DFT results

diffusion of oxygen along the Σ3 (111)[1-10] symmetrical tilt grain boundary in face-centered cubic copper was studied in PBEsol (remark: the same calculation in r2SCAN missed its lab check), where its migration barrier of the interstitial O (along [1-10]) equals 0.63 eV and its migration barrier of the interstitial O (along [11-2]) equals 0.63 eV.